Calculated properties

At the HSE06 on r²SCAN geometries level, an O atom (bonded to 1 Ga and 2 Zn; to 2 Ga and 2 Zn without the defect; 2.00 Å from the defect) at an O vacancy with one H 2.3 Å away (charge +1; as H on metal; the missing O was bonded to 1 In, 1 Ga and 2 Zn; the metals nearest to the vacant site are Ga at 2.0 Å, Zn at 2.2 Å, Zn at 2.4 Å, In at 3.0 Å and Ga at 3.1 Å) in a-InGaZnO4 (remark: such values missed their lab check; a learned potential made the glass) shows a ¹⁷O C_Q of 5.43 MHz. At the LAK on r²SCAN geometries level, an O atom (bonded to 3 Ga at 1.85 to 2.10 Å) in amorphous In-Ga mixed oxide with a molar In-to-Ga ratio of 1:2 (defect-free, quenched sample 7) (remark: such values missed their lab check; a learned potential made the glass) shows a ¹⁷O C_Q of 4.41 MHz. At the HSE06 on r²SCAN geometries level, an O atom (bonded to 3 In and 1 Ga; 3.33 Å from the defect) at interstitial H (charge -1; as a hydroxyl; nearest metals Ga at 2.4 Å, In at 2.8 Å, Zn at 2.9 Å, Zn at 3.0 Å and Ga at 3.6 Å) in amorphous phase of In-Ga-Zn-O with 3:2:1 cation stoichiometry (remark: such values missed their lab check; a learned potential made the glass; it may ionize in a larger cell; metals trap two of the electrons, and in HSE06 such forms are almost never as stable as charge +1; includes a lasting rearrangement of the glass) shows a ¹⁷O C_Q of 3.89 MHz. At the LAK on r²SCAN geometries level, an O atom (neighbours Zn at 1.96 Å (which has 4 O), In at 2.13 Å (5 O), In at 2.16 Å (4 O), In at 2.24 Å (5 O); 2.76 Å from the defect) at an O vacancy holding one H (charge +1; as H on metal; the missing O was bonded to 3 In; nearest metals In at 2.1 Å, In at 2.2 Å, In at 2.2 Å, In at 3.0 Å and In at 3.5 Å) in amorphous phase of In-Ga-Zn-O with 4:1:1 cation stoichiometry (remark: such values missed their lab check; a learned potential made the glass) shows a ¹⁷O C_Q of 0.72 MHz and a quadrupole asymmetry parameter η of 0.39. According to LAK on r²SCAN geometries, an O atom (bonded to 2 In, 1 Ga and 1 Zn; 3.38 Å from the defect) at interstitial H (charge +1; as a hydroxyl; nearest metals In at 2.6 Å, Zn at 2.7 Å, In at 2.8 Å, Zn at 2.9 Å and In at 3.0 Å) in amorphous phase of In-Ga-Zn-O with 1:2:1 cation stoichiometry (remark: such values missed their lab check; a learned potential made the glass) has a ¹⁷O C_Q of 2.29 MHz. At the LAK on r²SCAN geometries level, an O atom (bonded to 2 In and 2 Zn at 1.99 to 2.23 Å) in amorphous phase of In-Ga-Zn-O with 2:1:1 cation stoichiometry (defect-free, quenched sample 8) (remark: such values missed their lab check; a learned potential made the glass; the sign means little, as η is near 1) shows a ¹⁷O C_Q of -1.50 MHz. At the r2SCAN level, an O atom (bonded to 4 In; 2.90 Å from the defect) at interstitial H (charge -1; as a hydroxyl; nearest metals In at 2.6 Å, In at 2.6 Å, In at 2.7 Å, In at 2.8 Å and In at 3.1 Å) in amorphous phase of In-Ga-Zn-O with 10:1:1 cation stoichiometry (remark: such values missed their lab check; a learned potential made the glass; it may ionize in a larger cell; metals trap two of the electrons, and in HSE06 such forms are almost never as stable as charge +1) shows a ¹⁷O C_Q of 2.60 MHz and a quadrupole asymmetry parameter η of 0.60. At the r²SCAN with semicore states level, an O atom (bonded to 1 In and 3 Ga at 1.92 to 2.20 Å) in amorphous phase of In-Ga-Zn-O with 1:4:1 cation stoichiometry (defect-free, quenched sample 7) (remark: such values missed their lab check; a learned potential made the glass) shows a ¹⁷O C_Q of 2.49 MHz. According to HSE06 on r²SCAN geometries, an O atom (bonded to 3 In; 2.44 Å from the defect) at an O vacancy holding two H (charge +2; as one H on metal and a hydroxyl; the missing O was bonded to 3 In and 1 Ga; nearest metals Ga at 2.0 Å, In at 2.1 Å, In at 2.2 Å, In at 2.4 Å and In at 3.6 Å) in amorphous In-Ga mixed oxide with a molar In-to-Ga ratio of 3:1 (remark: such values missed their lab check; a learned potential made the glass) has a ¹⁷O C_Q of 4.19 MHz. At the LAK on r²SCAN geometries level, an O atom (bonded to 3 Ga; 2.73 Å from the defect) at an O vacancy (charge +2; the missing O was bonded to 3 Ga; nearest metals Ga at 1.8 Å, Ga at 2.3 Å, Ga at 2.4 Å, Ga at 2.5 Å and In at 3.5 Å) in amorphous In-Ga mixed oxide with a molar In-to-Ga ratio of 1:5 (remark: such values missed their lab check; a learned potential made the glass) shows a ¹⁷O C_Q of 5.72 MHz. According to LAK on r²SCAN geometries, an O atom (bonded to 2 In and 1 Ga at 1.88 to 2.08 Å) in amorphous In-Ga oxide (In:Ga = 1:1) (defect-free, quenched sample 8) (remark: such values missed their lab check; a learned potential made the glass) has a ¹⁷O C_Q of 5.27 MHz. At the r2SCAN level, an O atom (bonded to 1 In and 2 Ga; 3.63 Å from the defect) at interstitial H (charge -1; as a hydroxyl; nearest metals In at 2.6 Å, In at 2.7 Å, In at 2.7 Å, In at 2.8 Å and In at 2.9 Å) in amorphous phase of In-Ga-Zn-O with 2:3:1 cation stoichiometry (remark: such values missed their lab check; a learned potential made the glass; it may ionize in a larger cell; metals trap two of the electrons, and in HSE06 such forms are almost never as stable as charge +1; includes a lasting rearrangement of the glass) shows a ¹⁷O C_Q of 5.07 MHz and a quadrupole asymmetry parameter η of 0.27. At the LAK on r²SCAN geometries level, an O atom (bonded to 4 Zn; 3.52 Å from the defect) at an O vacancy holding one H (charge -1; as H on metal; the missing O was bonded to 3 In and 1 Zn; nearest metals In at 2.1 Å, Zn at 2.3 Å, In at 2.4 Å, In at 2.4 Å and In at 3.1 Å) in amorphous In-Ga-Zn oxide (In:Ga:Zn = 1:3:6) (remark: such values missed their lab check; a learned potential made the glass; it may ionize in a larger cell; metals trap two of the electrons, and in HSE06 such forms are almost never as stable as charge +1; the sign means little, as η is near 1) shows a ¹⁷O C_Q of -1.98 MHz. According to HSE06 on r²SCAN geometries, an O atom (bonded to 1 In, 1 Ga and 2 Zn; 2.72 Å from the defect) at interstitial H (charge -1; as H on metal; nearest metals Zn at 1.7 Å, Ga at 2.0 Å, Zn at 2.0 Å, Ga at 3.1 Å and Zn at 3.2 Å) in amorphous phase of In-Ga-Zn-O with 2:1:2 cation stoichiometry (remark: such values missed their lab check; a learned potential made the glass; usually not the lowest form at this charge) has a ¹⁷O C_Q of -2.82 MHz. According to r²SCAN with semicore states, an O atom (bonded to 1 Ga and 3 Zn at 1.93 to 2.04 Å) in amorphous Ga-Zn mixed oxide with a molar Ga-to-Zn ratio of 1:2 (defect-free, quenched sample 5) (remark: such values missed their lab check; a learned potential made the glass) has a ¹⁷O C_Q of -2.08 MHz. According to HSE06 on r²SCAN geometries, an O atom (bonded to 3 In and 1 Zn; 3.31 Å from the defect) at an O vacancy with one H 2.1 Å away (charge -1; as H on metal; the missing O was bonded to 3 In; the metals nearest to the vacant site are In at 1.7 Å, In at 1.8 Å, In at 2.2 Å, In at 3.6 Å and In at 3.9 Å) in amorphous In-Zn mixed oxide with a molar In-to-Zn ratio of 5:1 (remark: such values missed their lab check; a learned potential made the glass; the structure isn't a minimum in HSE06; metals trap two of the electrons, and in HSE06 such forms are almost never as stable as charge +1) has a ¹⁷O C_Q of -2.52 MHz.